| compound | system | functional | result |
|---|---|---|---|
| intermediate IM2 in the attack of HF on SiH(GeH3)F-GeH3 (a molecular model of SiGe) leading to Si–Ge cleavage in water | 3 further explicit waters, etchant at 1 mol/L, associative path; at this point: with the bond broken and a new group on the center | ωB97M-V/SMD//B3LYP-D4 | Si-Ge Wiberg bond order (bond to the leaving group) 0.03; intrinsic atomic orbital charge on the central Si 1.35 e; intrinsic atomic orbital charge on the leaving Ge -0.29 e |
| TS1 structure for attack of HF on SiF3-GeH3 (a molecular model of SiGe) leading to Si–Ge cleavage in water | 3 further explicit waters, etchant at 1 mol/L, associative path; at this point: Si-F forms and 2 H transfers | ωB97M-V/SMD//B3LYP-D4 | Si-Ge Wiberg bond order (bond to the leaving group) 0.93; intrinsic atomic orbital charge on the central Si 1.69 e; intrinsic atomic orbital charge on the leaving Ge 0.20 e; Si-F Wiberg bond order (forming bond) 0.12 |
| first-formed intermediate in the aqueous reaction of HF with the SiGe model cluster Si(GeH3)2(OH)-GeH3 that cleaves the silicon–germanium bond | 3 further explicit waters, etchant at 1 mol/L, associative path; at this point: adduct | ωB97M-V/SMD//B3LYP-D4 | Si-Ge Wiberg bond order (bond to the leaving group) 0.76; intrinsic atomic orbital charge on the central Si 0.86 e; intrinsic atomic orbital charge on the leaving Ge 0.01 e; Si-F Wiberg bond order (new bond) 0.35 |
| second TS in the Si-Ge bond-breaking reaction of the SiGe model cluster SiH(SiH3)2-GeH3 with OH⁻(aq) | 3 further explicit waters, etchant at 1 mol/L, associative path; at this point: Si-Ge breaks | ωB97M-V/SMD//B3LYP-D4 | Si-Ge Wiberg bond order (bond to the leaving group) 0.47; intrinsic atomic orbital charge on the central Si 0.59 e; intrinsic atomic orbital charge on the leaving Ge -0.14 e |
| the second transition state in the aqueous cleavage of the Si-Ge bond of Si(GeH3)(OH)2-GeH3 (a cluster model of SiGe) by HF2⁻ | no further explicit waters, etchant at 1 mol/L, associative path; at this point: Si-Ge breaks | ωB97M-V/SMD//B3LYP-D4 | Si-Ge Wiberg bond order (bond to the leaving group) 0.24; intrinsic atomic orbital charge on the central Si 1.54 e; intrinsic atomic orbital charge on the leaving Ge -0.35 e |
| second transition state in the aqueous cleavage of the Si-Ge bond of SiH2(GeH3)-GeH3 (a cluster model of SiGe) by HF with acetic acid | 3 further explicit waters, etchant at 1 mol/L, its parts already together, associative path; at this point: Si-Ge breaks | ωB97M-V/SMD//B3LYP-D4 | Si-Ge Wiberg bond order (bond to the leaving group) 0.06; intrinsic atomic orbital charge on the central Si 0.91 e; intrinsic atomic orbital charge on the leaving Ge -0.34 e |
| first transition state in the aqueous oxidation of the Si-Ge bond of Si(GeH3)F2-GeH3 (a cluster model of SiGe) by H2O2 | 3 further explicit waters, etchant at 1 mol/L, multistep oxidation; at this point: Si-O forms and H transfer | ωB97M-V/SMD//B3LYP-D4 | Si-Ge Wiberg bond order (bond to the leaving group) 0.91; intrinsic atomic orbital charge on the central Si 1.22 e; intrinsic atomic orbital charge on the leaving Ge 0.16 e; Si-O Wiberg bond order (forming bond) 0.42 |
| intermediate IM2 in the attack of HF on SiH2F-GeH3 (a molecular model of SiGe) leading to Si–Ge cleavage in water | 3 further explicit waters, etchant at 1 mol/L, associative path; at this point: with the bond broken and a new group on the center | ωB97M-V/SMD//B3LYP-D4 | Si-Ge Wiberg bond order (bond to the leaving group) 0.06; intrinsic atomic orbital charge on the central Si 1.50 e; intrinsic atomic orbital charge on the leaving Ge -0.34 e |